Calculated properties

Fe5Ni (#123), +3% strain along the [001] axis, no transverse cell relaxation by DFT-LDA (remark: not the ground state) → density of states within about 0.2 eV of the Fermi level 0.902 states/eV per atom, spin polarisation near the Fermi level -30.64 %, largest spin moment on one atom 2.495 μB
PdSe2F (C2221), +3% uniaxial strain along [100] by r²SCAN → density of states within about 0.2 eV of the Fermi level 0.479 states/eV per atom, energy relative to the unstrained cell 2.025 meV/atom, uniaxial stress, positive in tension 1.173 GPa
CuAl2 (#11) by rVV10 → density of states within about 0.2 eV of the Fermi level 0.304 states/eV per atom
Hf2GeN (#194) by AM05 → density of states within about 0.2 eV of the Fermi level 0.344 states/eV per atom
TiPd2In (#123) by vdW-DF-cx → density of states within about 0.2 eV of the Fermi level 0.567 states/eV per atom, mean Fermi velocity 3.498 10⁵ m/s
Mg2Sc6N (#225) by LAK → density of states within about 0.2 eV of the Fermi level 0.740 states/eV per atom
HfPtPd2 (#123) by MS2 → density of states within about 0.2 eV of the Fermi level 0.157 states/eV per atom, mean Fermi velocity 3.797 10⁵ m/s
Pt5Zn (#123) by MS1 → density of states within about 0.2 eV of the Fermi level 1.173 states/eV per atom
ScNbRuFe (#216) by AM05 → density of states within about 0.2 eV of the Fermi level 0.269 states/eV per atom, mean Fermi velocity 3.158 10⁵ m/s
LaPdAl (P-6m2), on the lattice of LaPdGa by GGA-PBEsol → density of states within about 0.2 eV of the Fermi level 0.916 states/eV per atom, mean Fermi velocity 4.044 10⁵ m/s, Drude plasma energy (mean over directions) 4.643 eV, Drude plasma energy (in the basal plane) 4.923 eV, Drude plasma energy (along c) 4.026 eV, resistivity times mean free path, ρλ (mean over directions) 10.88 10⁻¹⁶ Ω m²
TiIr (#65), (001) in-plane biaxial strain of +0.75% by GAM → density of states within about 0.2 eV of the Fermi level 0.865 states/eV per atom, mean Fermi velocity 3.556 10⁵ m/s, energy relative to the unstrained cell 1.337 meV/atom, mean in-plane stress, positive in tension 3.255 GPa
V5Al (#65) by HSE → density of states within about 0.2 eV of the Fermi level 0.568 states/eV per atom